First-principles data

formula	case	method	remark	result
the CsCl-type NiAl(110) / 7 atomic planes of Ta-terminated rock-salt TaN(111) / CsCl-type NiAl(110) junction	listed from the bottom up, matched at 8:11:8 surface cells, strained by up to 2.4%, each crystal's close-packed rows turned from the last one's by 8° then 8°	r2SCAN + Landauer transport	this method missed its lab check on sharp joins of pure metals; an idealized interface	specific resistance 2.67 fΩ m²; average probability of electron reflection 73.3 %; Landauer conductance per unit area 0.2745 ×10¹⁵ S/m²
the bcc Mo(110) / Si-terminated fluorite NiSi2(111) junction	listed from the bottom up, matched at 15:8 surface cells, strained by up to 1.7%, each crystal's close-packed rows turned from the last one's by 5°	LAK + Landauer transport	the same calculation in r2SCAN missed its lab check on sharp joins of pure metals; an idealized interface	specific resistance 2.46 fΩ m²; mean probability of electron backscattering into the lower Mo for incidence from that side 77.5 %; ⟨R⟩ from the top NiSi2 side 50.2 %; Landauer conductance per unit area 0.2598 ×10¹⁵ S/m²
Σ11 (113)[1-10] symmetric tilt grain boundary in rock-salt TiN	-	PBEsol + Landauer transport	the same calculation in r2SCAN missed its lab check on pure metals' clean boundaries	specific resistance 2.16 fΩ m²; average probability of electron reflection 72.7 %; Landauer conductance per unit area 0.3365 ×10¹⁵ S/m²
the fcc Cu(111) / C49 ZrSi2(001) junction	listed from the bottom up, matched at 19:4 surface cells, strained by up to 2.4%, each crystal's close-packed rows turned from the last one's by 1°	LAK + Landauer transport	the same calculation in r2SCAN missed its lab check on sharp joins of pure metals; an idealized interface; may not be converged	specific resistance 5.29 fΩ m²; mean probability of electron backscattering into the lower Cu for incidence from that side 87.4 %; ⟨R⟩ from the top ZrSi2 side 61.2 %; Landauer conductance per unit area 0.1405 ×10¹⁵ S/m²
the Σ31 (651)[-111] symmetric tilt grain boundary in bcc Ta	-	LAK + Landauer transport	the same calculation in r2SCAN missed its lab check; may depend on the cell's size	specific resistance 0.571 fΩ m²; average probability of electron reflection 48.2 %; Landauer conductance per unit area 0.8451 ×10¹⁵ S/m²
FCC Ir (111)/BCC W (110) (7 atomic layers)/FCC Ir (111) stack	bottom/middle/top, surface cell ratio 15:14:15, ε_max = 1.8%, in-plane rotation of close-packed rows between adjacent crystals 11° (lower interface), 11° (upper interface), twin-related leads	PBEsol + Landauer transport	the same calculation in r2SCAN missed its lab check on sharp joins of pure metals; an idealized interface	specific resistance 2.25 fΩ m²; average probability of electron reflection 81.1 %; Landauer conductance per unit area 0.3602 ×10¹⁵ S/m²
Σ51 (551)[1-10] symmetric tilt grain boundary in CsCl-type RuAl	-	r2SCAN + Landauer transport	this method missed its lab check on pure metals' clean boundaries	specific resistance 0.516 fΩ m²; average probability of electron reflection 41.4 %; Landauer conductance per unit area 0.8026 ×10¹⁵ S/m²
the N-terminated rock-salt TiN(111) / C54 TiSi2(001) junction	listed from the bottom up, matched at 7:3 surface cells, strained by up to 2.3%, each crystal's close-packed rows turned from the last one's by 18°, with a the shortest axis and c the longest	LAK + Landauer transport	the same calculation in r2SCAN missed its lab check on sharp joins of pure metals; an idealized interface; a lower structure may exist	specific resistance 2.62 fΩ m²; average reflected fraction of electrons incident from the lower TiN crystal 80.7 %; ⟨R⟩ from the top TiSi2 side 53.7 %; Landauer conductance per unit area 0.2561 ×10¹⁵ S/m²
Σ51 (117)[1-10] symmetric tilt grain boundary in rock-salt HfN	-	PBEsol + Landauer transport	the same calculation in r2SCAN missed its lab check on pure metals' clean boundaries	specific resistance 2.60 fΩ m²; average probability of electron reflection 73.9 %; Landauer conductance per unit area 0.2845 ×10¹⁵ S/m²
(10-15) boundary between twin-related grains of WC-type TaN	-	LAK + Landauer transport	the same calculation in r2SCAN missed its lab check on pure metals' clean boundaries; sensitive to the cell, as the crystal has few channels	specific resistance 108 fΩ m²; average probability of electron reflection 66.7 %; Landauer conductance per unit area 0.006193 ×10¹⁵ S/m²
asymmetric 33.6° grain boundary (-2 -13 5)/(-3 -3 2) (Σ33) in CsCl-type OsAl	-	PBEsol + Landauer transport	the same calculation in r2SCAN missed its lab check on pure metals' clean boundaries; a form of nearly equal energy has another resistance	specific resistance 1.15 fΩ m²; mean electron reflection probability for incidence from the (-2 -13 5) grain 60.1 %; mean electron reflection probability for incidence from the (-3 -3 2) grain 62.1 %; Landauer conductance per unit area 0.5300 ×10¹⁵ S/m²
(10-13)[1-210] STGB in hcp Zr	-	PBEsol + Landauer transport	the same calculation in r2SCAN missed its lab check	specific resistance 2.41 fΩ m²; average probability of electron reflection 59.7 %; Landauer conductance per unit area 0.2474 ×10¹⁵ S/m²
Σ35 (513)[11-2] symmetric tilt grain boundary in fluorite NiSi2	-	PBEsol + Landauer transport	the same calculation in r2SCAN missed its lab check on pure metals' clean boundaries; a lower structure may exist	specific resistance 3.47 fΩ m²; average probability of electron reflection 66.8 %; Landauer conductance per unit area 0.1928 ×10¹⁵ S/m²
N-terminated rock-salt TiN(111) / CsCl-type RuAl(110) junction	from bottom to top, interface supercell of 10:6 surface cells, strain no more than 1.2%, close-packed rows 19° off those of the crystal before	r2SCAN + Landauer transport	this method missed its lab check on sharp joins of pure metals; an idealized interface; it has moments that may be an artifact	specific resistance 1.50 fΩ m²; average reflected fraction of electrons incident from the lower TiN crystal 66.2 %; ⟨R⟩ from the top RuAl side 67.4 %; Landauer conductance per unit area 0.4445 ×10¹⁵ S/m²
asymmetric 45.0° grain boundary (4 -4 1)/(-1 -14 10) (Σ99) in fcc Ir	-	LAK + Landauer transport	the same calculation in r2SCAN missed its lab check	specific resistance 0.727 fΩ m²; mean electron reflection probability for incidence from the (4 -4 1) grain 59.0 %; mean electron reflection probability for incidence from the (-1 -14 10) grain 59.3 %; Landauer conductance per unit area 0.8130 ×10¹⁵ S/m²
Σ73 (830)[001] symmetric tilt grain boundary in fcc Al	-	r2SCAN + Landauer transport	this method missed its lab check	specific resistance 0.350 fΩ m²; average probability of electron reflection 33.3 %; Landauer conductance per unit area 0.9525 ×10¹⁵ S/m²